DFT results

compound, symmetry, system, method, result
Ag1 Cu16 La15 O48, R32, -, r2SCAN+U, volume 11.5 Å³ per atom
W2NiRu, Cmcm, -, DFT (r2SCAN), energy of formation 0.04 eV per atom
Al7 Ba2 Bi1 Zr2, P-3m1, -, DFT (r2SCAN), bulk modulus 44 GPa
Ce1 O4 Th1, I41/amd, "ion: Cu, by: interstitial, directions: 1", "r2SCAN (on a learned potential's structures, which DFT didn't relax again where its forces were small, with any size correction from that potential's own relaxations)", migration barrier for interstitial Cu along the easiest path 1.88 eV
Pt4 Re1, I4/m, (121) surface, DFT (r2SCAN), surface energy 2.07 J/m²
Al7 As7 F1 Ga6 Mo1 Sb6, R3, -, r2SCAN+rVV10, density 4.70 g/cm³; cohesive energy 3.47 eV/atom; states at Fermi level 0.107 per eV per atom
Co3 Ni1 Sn6 Te6, R-3, (02-21) surface, DFT (r2SCAN), surface energy 0.61 J/m²
Au3 Pt10 Zn3, C2/m, -, DFT (r2SCAN), density 18.54 g/cm³; energy above competing phases 32 meV/atom; cohesive energy 4.71 eV/atom; states at Fermi level 0.73 per eV per atom